Calculated properties

Within PW91, Al$_{3}$Ga$_{2}$YN$_{6}$ in P3m1, trigonal is found to have a directionally averaged hole effective mass (harmonic mean) of 1.041 m₀.
Cd$_{2}$Mg$_{2}$SeTe$_{3}$ in Fmm2, orthorhombic was studied in DFT-PBEsol, where its directionally averaged hole effective mass (harmonic mean) equals 0.298 m₀, its shear modulus (VRH average) equals 13.19 GPa, its modulus of elasticity (Hill average) equals 35.74 GPa, its ν$_{H}$ equals 0.355 and its longitudinal acoustic velocity (polycrystalline average) equals 3.511 km/s.
SnZrS$_{3}$Se in P3m1, trigonal (+1.5% biaxial (0001) strain at constant perpendicular cell length) was studied in r2SCAN+D3(BJ), where its directionally averaged hole effective mass (harmonic mean) equals 0.357 m₀, its strain energy equals 5.074 meV atom⁻¹ and its mean in-plane stress (negative in compression) equals 2.288 GPa.
Within DFT-PBEsol, Ga$_{2}$InScO$_{6}$ in R3, rhombohedral (under uniaxial strain of -3.6% in the [1$\bar{1}$00] direction, other dimensions fixed) (remark: doubtful) is found to have a directionally averaged hole effective mass (harmonic mean) of 1.832 m₀.
Cu$_{3}$AgO$_{2}$ in R$\bar{3}$m, rhombohedral was studied in PBE+U+D3(BJ) (remark: doubtful: the gap is so narrow that the bands may be inverted), where its directionally averaged hole effective mass (harmonic mean) equals 0.557 m₀.
Ta$_{2}$Sc$_{5}$LuO$_{14}$ in C2, monoclinic (+1.2% (001) biaxial strain) was studied in DFT-PBEsol, where its directionally averaged hole effective mass (harmonic mean) equals 1.775 m₀, its strain energy equals 2.357 meV atom⁻¹ and its mean in-plane stress (negative in compression) equals 3.046 GPa.
CsGeI$_{2}$Br in Pmmm, orthorhombic (+2% biaxial (001) strain at constant perpendicular cell length) was studied in DFT-r2SCAN, where its directionally averaged hole effective mass (harmonic mean) equals 0.379 m₀, its strain energy equals 4.544 meV atom⁻¹ and its mean in-plane stress (negative in compression) equals 0.911 GPa.
Within DFT (LDA), a sheet of As$_{6}$SSe$_{4}$Te$_{4}$ is found to have a directionally averaged hole effective mass (harmonic mean) of 0.429 m₀.
Ruddlesden–Popper Ti$_{3}$La$_{2}$Li$_{2}$O$_{10}$ (P = 12 GPa) was studied in r2SCAN+rVV10, where its directionally averaged hole effective mass (harmonic mean) equals 1.295 m₀.
AgLiB$_{2}$H$_{8}$ in P3m1, trigonal was studied in DFT-PBEsol (remark: doubtful), where its directionally averaged hole effective mass (harmonic mean) equals 0.678 m₀.
Within DFT-r2SCAN, Al$_{3}$Sc$_{5}$N$_{8}$ in P3m1, trigonal is found to have a directionally averaged hole effective mass (harmonic mean) of 0.448 m₀ and a relative energy taking the P$\bar{6}$m2 atomic ordering with 75% unlike-species pairs as zero of -31.82 meV atom⁻¹.
CaIn2Si2O8 in P-3c1 was studied in vdW-DF-cx (remark: doubtful), where its directionally averaged hole effective mass (harmonic mean) equals 3.334 m₀.